Calculations on Se substituting for Br in double perovskite Cs2AgInBr6 (Fm-3m) (16.7% Se) with DFT-PBEsol yield a mean distance from the doped site to its 2 nearest neighbours of 2.546 Å.